{"formula": "In8Te3Se3S2", "sg": "P3m1", "xc": "PBE+D3(BJ)", "volume [Å³/atom]": 30.8}
{"formula": "tetragonal tin fluoride SnF4", "sg": "I4/mmm", "case": "-1.6% biaxial strain in the (001) plane", "xc": "SCAN", "mean electron mass [m_e]": 0.55}
{"formula": "MgZn2O3", "sg": "Cmc21", "xc": "r2SCAN+rVV10", "remark": "doubtful: it includes the strain energy of another functional's geometry", "energy of formation [eV/atom]": -2.12}
{"formula": "trigonal Te", "sg": "P3121", "case": "at 6 GPa", "xc": "PBE+D3(BJ)", "lattice constant a [Å]": 4.066, "lattice constant c [Å]": 5.957, "density [g/cm³]": 7.455, "mean distance to the nearest neighbour [Å]": 2.919, "shortest distance from Te to its first shell of neighbours [Å]": 2.919, "longest distance from Te to its first shell of neighbours [Å]": 2.919, "lab value": "Te (hexagonal chains, P3121) at ambient pressure: density 6.25 g/cm³ (298 K); Te (hexagonal, P3121) at ambient pressure: a = 4.457, c = 5.927 Å"}
{"formula": "monoclinic ordered Zr0.25Ti0.75O2", "sg": "C2/m", "case": "at 6 GPa", "xc": "DFT-PBE", "calculated smallest direct gap [eV]": 2.113}
{"formula": "monoclinic molybdenum platinum nickel silicide Mo2Pt4NiSi5", "sg": "Pm", "case": "-2% uniaxial strain along [001]", "xc": "DFT-PBEsol", "volume [Å³/atom]": 14.4}
{"formula": "Sr2HfPbO6", "sg": "Amm2", "xc": "DFT-PBEsol", "density [g/cm³]": 7.535, "mean distance to the nearest neighbour [Å]": 2.166, "lattice constant a [Å]": 8.317, "lattice constant b [Å]": 5.892, "lattice constant c [Å]": 5.908, "mean distance from the Pb site to its 4 nearest neighbours [Å]": 2.103}
{"formula": "monoclinic lanthanum scandium lutetium oxide La2ScLuO6", "sg": "Pm", "case": "+1% uniaxial strain along [001]", "xc": "CHGNet 0.3.0 (machine-learned potential)", "volume [Å³/atom]": 14.9}
{"formula": "niobium rhenium molybdenum sulfide Nb2ReMoS8", "case": "two-dimensional structure", "xc": "DFT-PBE", "work function [eV]": 5.81}
{"formula": "hexagonal yttrium telluride YTe", "sg": "P-6m2", "xc": "DFT-r2SCAN", "density of states within about 0.2 eV of the Fermi level [states/eV per atom]": 1.321, "mean Fermi velocity [10⁵ m/s]": 2.760}
{"formula": "hexagonal calcium zinc oxide Ca5ZnO6", "sg": "P-6m2", "case": "-1.5% biaxial strain in the (0001) plane", "xc": "GLLB-SC", "calculated band gap [eV]": 4.70}
{"formula": "MnCo2Al", "sg": "I4/mmm", "xc": "DFT (LDA)", "density of states within about 0.4 eV of the Fermi level [states/eV per atom]": 0.867, "largest spin moment on one atom [μB]": 2.438}
{"formula": "tetragonal Sm-Pd-Al compound SmPd2Al2", "sg": "I4/mmm", "xc": "DFT-PBE", "energy of formation [eV/atom]": -0.75}
{"formula": "trigonal ordered In0.25Ga0.75Te", "sg": "P3m1", "case": "+3% biaxial strain in the (0001) plane", "xc": "PBE+D3(BJ)", "energy relative to the unstrained cell [meV/atom]": 11.48, "mean in-plane stress, positive in tension [GPa]": 1.951}
{"formula": "trigonal ordered PbGe0.5Sn0.5", "sg": "P3m1", "xc": "LAK", "density of states within about 0.2 eV of the Fermi level [states/eV per atom]": 0.569, "mean Fermi velocity [10⁵ m/s]": 6.264}
{"formula": "monoclinic Co-Pt-Ni-Al compound CoPt2NiAl4", "sg": "Pm", "xc": "DFT-PBE", "density [g/cm³]": 9.099, "mean distance to the nearest neighbour [Å]": 2.468, "lattice constant a [Å]": 5.210, "lattice constant b [Å]": 4.075, "lattice constant c [Å]": 5.293, "β of the conventional cell [°]": 90.32}